PBEsol on rescaled r2SCAN geometries predicts that S interstitial migration in IrSi (space group Pnma, No. 62) (on the way S takes a site of Si and pushes that atom out) (remark: not checked against measurements) has a classical (100) in-plane migration barrier (no ZPE) of 1.67 eV and an activation energy for migration in the (100) plane including r2SCAN zero-point energy of 1.63 eV.